{"compound": "In2NiCo2", "space_group": "#160", "system": "at the lattice parameters of Co2NiAl2", "method": "PET-OMat-S (machine-learned potential)", "lowest optical phonon at the zone centre (negative if imaginary) [cm⁻¹]": 186.5}